Computed values

r²SCAN+U run on CuCrTiO4 [P-1] finished: theoretical density = 4.52 g/cm^3, energy above the lowest-energy combination of other phases = 45 meV/atom
r²SCAN+U run on Fe2MoO6 [No. 176] finished: theoretical density = 4.13 g/cm^3, energy above the lowest-energy combination of other phases = 104 meV/atom
DFT-r2SCAN run on ZrTi3Mn4Fe4 [No. 115] finished: theoretical density = 6.79 g/cm^3, energy above the lowest-energy combination of other phases = 48 meV/atom, atomization energy per atom = 4.41 eV atom⁻¹, density of states at the Fermi level = 0.65 per eV per atom
r²SCAN+U run on SrNi2O4 [P-1] finished: theoretical density = 5.32 g/cm^3, energy above the lowest-energy combination of other phases = 54 meV/atom
r²SCAN+rVV10 run on SiB2O5 [P-1], no spin finished: theoretical density = 2.35 g/cm^3, atomization energy per atom = 6.65 eV atom⁻¹
r²SCAN+U+rVV10 run on MnFe3In4O12 [No. 15] finished: theoretical density = 6.21 g/cm^3, energy above the lowest-energy combination of other phases = 54 meV/atom
DFT-r2SCAN run on Mg2Cr5C3 [P21/m] finished: theoretical density = 4.91 g/cm^3, energy above the lowest-energy combination of other phases = 64 meV/atom, atomization energy per atom = 4.31 eV atom⁻¹, density of states at the Fermi level = 0.44 per eV per atom
DFT-r2SCAN run on InGa3O6 [No. 61] finished: theoretical density = 5.92 g/cm^3, energy above the lowest-energy combination of other phases = 42 meV/atom, atomization energy per atom = 4.78 eV atom⁻¹
r²SCAN+rVV10 run on Mo3Te5 [No. 194] finished: theoretical density = 7.82 g/cm^3, energy above the lowest-energy combination of other phases = 220 meV/atom, atomization energy per atom = 3.90 eV atom⁻¹, density of states at the Fermi level = 0.25 per eV per atom
DFT-r2SCAN run on MgFe2Ni3Sb3 [P3m1] finished: theoretical density = 7.33 g/cm^3, energy above the lowest-energy combination of other phases = 62 meV/atom, atomization energy per atom = 3.82 eV atom⁻¹, density of states at the Fermi level = 0.27 per eV per atom
r²SCAN+rVV10 run on XeBr2 [No. 14] finished: theoretical density = 3.85 g/cm^3, atomization energy per atom = 1.04 eV atom⁻¹
DFT-r2SCAN run on NiIn2Te4 [P-3m1] finished: theoretical density = 5.81 g/cm^3, energy above the lowest-energy combination of other phases = 44 meV/atom, atomization energy per atom = 2.99 eV atom⁻¹
r²SCAN+U run on Zn2FeScO5 [P2/m] finished: theoretical density = 4.96 g/cm^3, energy above the lowest-energy combination of other phases = 15 meV/atom
DFT-r2SCAN run on NaSrNbVO6 [No. 98] finished: theoretical density = 4.93 g/cm^3, energy above the lowest-energy combination of other phases = 43 meV/atom, atomization energy per atom = 5.96 eV atom⁻¹, density of states at the Fermi level = 0.10 per eV per atom
DFT-r2SCAN run on Ti7Ge [No. 187] finished: theoretical density = 5.03 g/cm^3, energy above the lowest-energy combination of other phases = 119 meV/atom, atomization energy per atom = 4.72 eV atom⁻¹, density of states at the Fermi level = 0.57 per eV per atom
r²SCAN+rVV10 run on KVMoO6 [No. 8] finished: theoretical density = 3.82 g/cm^3, energy above the lowest-energy combination of other phases = 35 meV/atom, atomization energy per atom = 5.56 eV atom⁻¹
DFT-r2SCAN run on CrFe2P3 [No. 62] finished: theoretical density = 5.89 g/cm^3, energy above the lowest-energy combination of other phases = 47 meV/atom, atomization energy per atom = 4.27 eV atom⁻¹, density of states at the Fermi level = 0.11 per eV per atom
DFT-r2SCAN run on Cu2ZrGeO6 [No. 12] finished: theoretical density = 5.15 g/cm^3, energy above the lowest-energy combination of other phases = 55 meV/atom, atomization energy per atom = 5.37 eV atom⁻¹
DFT-r2SCAN run on YSi5 [No. 164] finished: theoretical density = 3.20 g/cm^3, energy above the lowest-energy combination of other phases = 70 meV/atom, atomization energy per atom = 4.83 eV atom⁻¹, density of states at the Fermi level = 0.25 per eV per atom
DFT-r2SCAN run on HfPd6Ga [P4/mmm] finished: theoretical density = 12.06 g/cm^3, energy above the lowest-energy combination of other phases = 17 meV/atom, atomization energy per atom = 4.91 eV atom⁻¹, density of states at the Fermi level = 0.29 per eV per atom
r²SCAN+rVV10 run on RhPtInSb [Pmma] finished: theoretical density = 11.40 g/cm^3, atomization energy per atom = 4.89 eV atom⁻¹, density of states at the Fermi level = 0.337 per eV per atom
r²SCAN+rVV10 run on BiCuInSe4 [No. 166] finished: theoretical density = 6.49 g/cm^3, atomization energy per atom = 3.33 eV atom⁻¹, density of states at the Fermi level = 0.219 per eV per atom
DFT-r2SCAN run on YGaTiO5 [No. 55] finished: theoretical density = 5.26 g/cm^3
DFT-r2SCAN run on NaNbTe2 [No. 166] finished: theoretical density = 5.66 g/cm^3, energy above the lowest-energy combination of other phases = 126 meV/atom, atomization energy per atom = 3.66 eV atom⁻¹, density of states at the Fermi level = 0.38 per eV per atom
DFT-r2SCAN run on YAl(BO3)2 [No. 148] finished: theoretical density = 3.98 g/cm^3, energy above the lowest-energy combination of other phases = 17 meV/atom, atomization energy per atom = 6.88 eV atom⁻¹
DFT-r2SCAN run on WMo2N [C2/m] finished: theoretical density = 12.49 g/cm^3, atomization energy per atom = 6.20 eV atom⁻¹, density of states at the Fermi level = 0.505 per eV per atom
DFT-r2SCAN run on Na4SrLa3V6W2O24 [No. 5] finished: theoretical density = 6.03 g/cm^3, energy above the lowest-energy combination of other phases = 28 meV/atom, atomization energy per atom = 6.07 eV atom⁻¹, density of states at the Fermi level = 0.12 per eV per atom
r²SCAN+rVV10 run on Sc2TaS5 [P2/c] finished: theoretical density = 4.34 g/cm^3, energy above the lowest-energy combination of other phases = 29 meV/atom, atomization energy per atom = 5.83 eV atom⁻¹, density of states at the Fermi level = 0.15 per eV per atom
DFT-r2SCAN run on FeNi3Al4 [No. 229] finished: theoretical density = 5.97 g/cm^3, energy above the lowest-energy combination of other phases = 0 meV/atom, atomization energy per atom = 4.71 eV atom⁻¹, density of states at the Fermi level = 0.30 per eV per atom
r²SCAN+rVV10 run on Pb2TiO4 [P42/mbc] finished: theoretical density = 7.83 g/cm^3, energy above the lowest-energy combination of other phases = 31 meV/atom, atomization energy per atom = 5.41 eV atom⁻¹
DFT-r2SCAN run on YTi4N5 [No. 2] finished: theoretical density = 5.28 g/cm^3, energy above the lowest-energy combination of other phases = 99 meV/atom, atomization energy per atom = 6.53 eV atom⁻¹, density of states at the Fermi level = 0.31 per eV per atom
DFT-PBEsol run on LaFeGeH [No. 129] finished: theoretical density = 7.02 g/cm^3, energy above the lowest-energy combination of other phases = 50 meV/atom, density of states at the Fermi level = 0.19 per eV per atom